Simulation summary

formula, space group, system, method, remark, highest optical phonon frequency at Γ [1/cm]
TiNiCo5, "P4/mmm, #123", -, EAM (force field), doubtful: it relaxed to a cell whose proportions differ from the given one's by over 8%; without LO-TO splitting, 333
LiInSe2, "I-42d, #122", in the LiGaSe2 lattice, PBEsol, without LO-TO splitting, 423